Calculated properties

W (tungsten) [Im-3m], periodically ordered alloy containing 1 P_W per 16 W lattice sites, W15P cell in Pm-3m, no net charge, uniaxial-stress tension in [100], other stress components zero by DFT-r2SCAN → lateral strain ε_lat normal to the plane containing the load axis and [010] at 1% longitudinal tensile strain -0.3 %, lateral strain ε_lat normal to the plane containing the load axis and [010] at 2.5% longitudinal tensile strain -0.8 %, lateral strain ε_lat normal to the plane containing the load axis and [010] at 5% longitudinal tensile strain -1.5 %, lateral strain ε_lat normal to the plane containing the load axis and [010] at 7.5% longitudinal tensile strain -2.3 %, lateral strain ε_lat normal to the plane containing the load axis and [010] at 10% longitudinal tensile strain -3.1 %, lateral strain ε_lat normal to the plane containing the load axis and [010] at 12.5% longitudinal tensile strain -3.9 %
baddeleyite-type hafnia, pair made of a Mg-for-Hf substitution and a Sc-for-Hf substitution, minimum-energy configuration at every charge state by DFT-HSE06 (remark: the pair may not be bound; not checked against measurements) → lowest principal value of the elastic dipole tensor for q = -3, EF = E_VBM (positive = expansive) -1.8 eV, intermediate principal component of the defect elastic dipole in charge state -3, Fermi energy at the valence-band maximum, positive for a defect that expands the host -1.3 eV, largest principal elastic dipole component, q = -3, Fermi level referenced to and set at the VBM (positive sign for lattice dilation) 12.2 eV
InP (indium phosphide) [F-43m], substitutional Be on the In site at the In core of the undissociated 60° dislocation, Burgers vector 1/2⟨110⟩, line along ⟨110⟩, glide plane (111), core structure: glide set, with a 5/7 ring and a single period, one defect per 16.7 Å of line by HSE06 on r²SCAN geometries (remark: the same calculation in r2SCAN missed its lab check in Si; includes the potential of a charged line, which depends on the cell) → Eb to the dislocation (Eb > 0 attractive), EF − E_VBM = 0.24 eV 1.14 eV, Eb to the dislocation (Eb > 0 attractive), EF − E_VBM = 1.2 eV 0.56 eV
monoclinic ZrO2 [P21/c], Al on Zr's site next to a vacancy of O, charge +2, spin 1/2, on the O site with 3 Zr at a mean 2.09 Å, about C1 symmetry, nucleus: O with 3 Zr at 2.07 to 2.16 Å, 2.76 Å from the atom with the most spin by DD-PBE0 on HSE06 geometries → ¹⁷O A_iso -5.83 MHz, anisotropic ¹⁷O hyperfine coupling constant b (A∥ = a + 2b) -3.70 MHz, ¹⁷O quadrupolar coupling constant CQ -0.86 MHz, integrated spin magnetization in the atom's Voronoi volume 0.020 electrons
WOF4 on tetragonal WSi2(112), Si-terminated, precovered with N(CH3)2 (3.2 nm⁻²), slab area 1.24 × 10⁻¹⁴ cm² per cell by rev-vdW-DF2 → net charge of the adsorbed species by Bader analysis -0.88 e, work-function difference between the surface with and without the adsorbate 0.66 eV, maximum harmonic vibrational wavenumber of the adsorbate 822 cm-1
α-aluminum oxide, Sc-for-Al substitution, charge +1, spin 1/2, about C1 symmetry, nucleus: Sc with 6 O at 1.98 to 2.12 Å, part of the defect, 4.29 Å from the atom with the most spin by DD-PBE0 on HSE06 geometries → integrated spin magnetization in the atom's Voronoi volume 0.001 electrons
the reaction ScI3* → ScI2* + I* on Al/Sc-terminated Al3Sc(111) precovered with 3.4 CH3CH(CH2)CH3 per nm², 1.16 nm² cell by optB88-vdW//rev-vdW-DF2 (remark: the same calculation in rev-vdW-DF2 missed its lab check on clean surfaces' barriers; the layer rearranges into a higher form than its reference, and a lower one may exist; the barrier may be too high, as the path starts above the reactants' lowest state; the saddle has no imaginary mode on a rigid slab) → activation energy from the adsorbed reactant 0.43 eV
TaC [Fm-3m], Rh migration by the vacancy mechanism, on Ta's site, paired with a vacancy of Ta by DFT-r2SCAN (remark: not checked against measurements) → vacancy–solute binding energy, positive for attraction 0.34 eV
NiAl (nickel monoaluminide) [Pm-3m], diffusion of interstitial He, at 1 bar He, assuming a dilute solution and no compound formation by PBEsol + harmonic transition-state theory on rescaled r²SCAN geometries and vibrations (remark: not checked against measurements; rough, as the barrier is comparable to kT) → log₁₀ of the permeability Φ (atoms m⁻¹ s⁻¹) at 100 °C -47.5, log₁₀ of the permeability Φ (atoms m⁻¹ s⁻¹) at 400 °C -18.9, log₁₀ of the permeability Φ (atoms m⁻¹ s⁻¹) at 800 °C -5.6
low-density a-InGaZnO4 model with ρ = 5.24 g·cm⁻³, O atom (of a hydroxyl; neighbours Zn at 1.97 Å (which has 4 O), In at 2.12 Å (4 O), In at 2.49 Å (6 O); H at 0.975 Å; 0.97 Å from the defect) at interstitial H (charge +1; as a hydroxyl; nearest metals Zn at 2.4 Å, In at 2.6 Å, In at 2.9 Å, In at 3.1 Å and Ga at 3.2 Å), convolved with a 1 eV broadening function, energies calibrated on the observed peak of ZnO by r²SCAN with a full core hole (remark: not checked against measurements; a learned potential made the glass) → O K-edge absorption intensity at the top of peak 1 of 2 (as a cross section) 1.36 Mb, O K-edge absorption cross section at the 2nd of 2 peaks 0.59 Mb
3C-silicon carbide [F-43m], Au-for-Si substitution, 3C polytype, charge -2, spin 1/2, about Cs symmetry, nucleus: Au with 4 C at 2.14 to 2.15 Å, part of the defect, 2.14 Å from the atom with the most spin by DFT-HSE06 (remark: transition-metal guests' couplings missed their lab check; the orbital term is left out, and may be large) → A(¹⁹⁷Au) principal value (smallest in magnitude) -24.4 MHz, A(¹⁹⁷Au) principal value (second largest in magnitude) -82.8 MHz, ¹⁹⁷Au principal hyperfine coupling constant of largest magnitude -91.4 MHz, core-polarization term of ¹⁹⁷Au A_iso -23.2 MHz
bare Si0.5Ge0.5(100), with buckled dimers (p(2×2)), C atom (in CO; bonded to O, and to Si of the surface) of reacted Mo(CO)6 (split into C5MoO5 (on Ge and Si) and CO (on Si)), coverage 0.82 per nm² by r²SCAN on r²SCAN+rVV10 geometries (remark: one random arrangement of the alloy; other products may be lower; less sure, as electrons probably drifted into a level that the hole pulls down) → Bader charge of C with the core hole (hole charge included) 0.02 e, core-hole-induced increase in the adsorbate's Bader electron count (overestimates CT) 0.80
Ga2O3 in the amorphous state, O atom (bonded to 3 Ga; 2.87 Å from the defect) at an O vacancy holding two H (charge 0; as two H on metals; the missing O was bonded to 3 Ga; nearest metals Ga at 1.7 Å, Ga at 2.1 Å, Ga at 2.9 Å, Ga at 3.2 Å and Ga at 3.5 Å) by DFT-r2SCAN (remark: not checked against measurements; a learned potential made the glass; with the core hole its sign may differ) → initial-state contribution to the O 1s binding energy shift from the average over O atoms in the defect-free film 0.42 eV, initial-state O 1s core-level binding energy shift relative to the same atom in the defect-free structure 0.07 eV
GaN [P63mc], Ni on Ga's site at the threading edge (a-type) dislocation, Burgers vector 1/3⟨11-20⟩, line along [0001], glide plane (1-100), core structure: 8 ring, one defect per 10.4 Å of line by DFT-r2SCAN (remark: this method missed its lab check in Si; the clean core has a lower form, which was corrected for) → Eb to the dislocation (Eb > 0 attractive), EF − E_VBM = 0.5 eV 0.88 eV, Eb to the dislocation (Eb > 0 attractive), EF − E_VBM = 2.03 eV 1.26 eV
a-InGaZnO (In:Ga:Zn = 1:1:4), In atom (with a share of the trapped electrons; neighbours O at 2.12, 2.19 and 2.23 Å; nearest metal Zn at 2.57 Å; 3.89 Å from the defect) at an O vacancy holding one H (charge -1; as H on metal; the missing O was bonded to 1 In and 3 Zn; nearest metals Zn at 1.7 Å, Zn at 1.9 Å, Zn at 2.0 Å, In at 2.4 Å and Zn at 3.6 Å) by DFT-r2SCAN (remark: such values missed their lab check, which had only other elements; a learned potential made the glass; it may ionize in a larger cell; metals trap two of the electrons, and in HSE06 such forms are almost never as stable as charge +1; includes a lasting rearrangement of the glass; the sign means little, as η is near 1) → C_Q(¹¹⁵In) 222 MHz, quadrupole asymmetry parameter η 0.97
CH3CH2I* → CH2CH2I* + H* on Ir(111) already carrying 7.8 × 10¹⁴ Cl adatoms/cm², slab area 1.03 × 10⁻¹⁴ cm² per cell by harmonic transition-state theory on RPBE//rev-vdW-DF2 (remark: the barrier may be too high, as the path starts above the reactants' lowest state; the layer rearranges into a higher form than its reference, and a lower one may exist; the search may have missed a lower arrangement of the layer; the reactant is unbound in this method, so this means little) → log10(k1/s⁻¹), forward step, T = 200 °C 0.1, log10(k1/s⁻¹), forward step, T = 300 °C 2.2, log10(k1/s⁻¹), forward step, T = 400 °C 3.7